Simulation summary

r2SCAN on HSE06 geometries predicts that a scandium substitutional on gallium neighboring an arsenic substitutional on nitrogen in wurtzite gallium(III) nitride (charge +2, spin 1, about Cs symmetry, nucleus: Ga with 3 N at 1.89 to 1.91 Å and 1 As at 2.39 Å, 2.39 Å from the atom with the most spin) has a C$_Q$(⁶⁹Ga) of 42.7 MHz and a Voronoi spin population of the atom of 0.050 electrons.